First-principles data

We ran r²SCAN+rVV10 on a self-trapped hole (STH) in KTbS₂ (space group R3̄m) (remark: no self-trapped carrier was found) and found that its trapping energy is 0.00 eV. When a self-trapped hole (STH) in olivine-type calcium thiosilicate is calculated with DFT-r2SCAN, the trapping energy is 0.21 eV, the level above valence band is 0.89 eV and the distortion energy is 0.68 eV. We ran r²SCAN+rVV10 on a self-trapped hole in InAsS3 (space group Pnma) (remark: no self-trapped carrier was found) and found that its trapping energy is 0.00 eV. We ran DFT-r2SCAN on a self-trapped hole (STH) in Y₄Ga₂O₉ (space group P2₁/c) and found that its trapping energy is 0.83 eV, its level above valence band is 2.19 eV, its distortion energy is 1.36 eV and its hopping barrier is 0.39 eV. We ran DFT-r2SCAN on a self-localized electron in SrGa₂Ge₂O₈ (space group P2₁/c) (remark: no self-trapped carrier was found) and found that its trapping energy is 0.00 eV. We ran DFT-r2SCAN on a self-trapped hole (STH) in Na₂Ta₄O₁₁ (space group R3̄c) and found that its trapping energy is 0.77 eV, its level above valence band is 2.15 eV, its distortion energy is 1.38 eV and its hopping barrier is 0.45 eV. We ran DFT-r2SCAN on a self-trapped hole (STH) in lead zirconate titanate 50/50 (space group P4mm) (remark: no self-trapped carrier was found) and found that its trapping energy is 0.00 eV. When a self-localized electron in MgZn₂Se₃ (space group Cc) is calculated with DFT-r2SCAN (remark: no self-trapped carrier was found), the trapping energy is 0.00 eV. When a self-trapped hole (STH) in ZnSiAsP (space group Cc) is calculated with DFT-r2SCAN (remark: no self-trapped carrier was found), the trapping energy is 0.00 eV. We ran DFT-r2SCAN on a self-trapped electron in Na3AsS3 (space group P213) and found that its trapping energy is 0.75 eV, its level below conduction band is 2.18 eV and its distortion energy is 1.43 eV. We ran DFT-r2SCAN on a self-localized electron in Au₃SbS₃ (space group R3c) (remark: no self-trapped carrier was found) and found that its trapping energy is 0.00 eV. We ran r²SCAN+rVV10 on a self-localized electron in aluminium thiophosphate (space group P4̄2c) and found that its trapping energy is 0.35 eV, its level below conduction band is 1.58 eV, its distortion energy is 1.23 eV and its hopping barrier is 0.35 eV. When a self-trapped hole (STH) in In₇GaP₈ (space group F4̄3m) is calculated with r²SCAN+rVV10 (remark: no self-trapped carrier was found), the trapping energy is 0.00 eV. When a self-trapped hole (STH) in CuAlTeS (space group Cc) is calculated with DFT-r2SCAN (remark: no self-trapped carrier was found), the trapping energy is 0.00 eV. We ran r²SCAN+rVV10 on a self-trapped hole (STH) in Hg₂GeO₄ (space group Fddd) and found that its trapping energy is 0.29 eV, its level above valence band is 0.83 eV, its distortion energy is 0.54 eV and its hopping barrier is 0.04 eV. We ran DFT-r2SCAN on a self-trapped hole (STH) in SbP₅O₁₄ (space group Pnma) and found that its trapping energy is 1.21 eV, its level above valence band is 2.84 eV and its distortion energy is 1.63 eV. We ran DFT-r2SCAN on a self-trapped hole (STH) in lanthanum disulphide (space group Pnma) (remark: no self-trapped carrier was found) and found that its trapping energy is 0.00 eV. We ran DFT-r2SCAN on a self-trapped hole (STH) in Ba(NO₃)Cl (space group Pnma) and found that its trapping energy is 1.19 eV, its level above valence band is 2.82 eV, its distortion energy is 1.63 eV and its hopping barrier is 0.22 eV. When a self-trapped hole (STH) in calcium magnesium nitride (space group P3̄m1) is calculated with DFT-r2SCAN (remark: no self-trapped carrier was found), the trapping energy is 0.00 eV. We ran r²SCAN+rVV10 on a self-trapped electron in MgZnSe2 (space group P3m1) (remark: no self-trapped carrier was found) and found that its trapping energy is 0.00 eV. When a self-trapped hole (STH) in Cu₂CdSnSe₂S₂ (space group Fmm2) is calculated with DFT-r2SCAN (remark: no self-trapped carrier was found), the trapping energy is 0.00 eV. When a self-trapped hole in zinc-blende BeS (space group F-43m) is calculated with DFT-r2SCAN (remark: no self-trapped carrier was found), the trapping energy is 0.00 eV. When a self-localized electron in bismuth metasilicate (space group Cmc2₁) is calculated with DFT-r2SCAN (remark: no self-trapped carrier was found), the trapping energy is 0.00 eV. We ran r²SCAN+rVV10 on a self-localized electron in CsSbPo₂ (space group P2₁/c) (remark: no self-trapped carrier was found) and found that its trapping energy is 0.00 eV.